Calculated properties

We ran r²SCAN on an In atom (with a share of the trapped electrons; neighbours O at 2.11, 2.15, 2.18, 2.35 and 2.38 Å; nearest metal Zn at 2.71 Å; 1.97 Å from the defect) at an O vacancy (charge 0; the missing O was bonded to 3 In and 1 Zn; nearest metals Zn at 1.6 Å, In at 2.0 Å, In at 2.3 Å, In at 2.5 Å and Zn at 3.0 Å) in amorphous-phase InGaZnO4 (remark: a learned potential made the glass) and found that its gain ΔN_s in sphere-integrated s-state occupation, referenced to the same atom in the defect-free system is 0.07.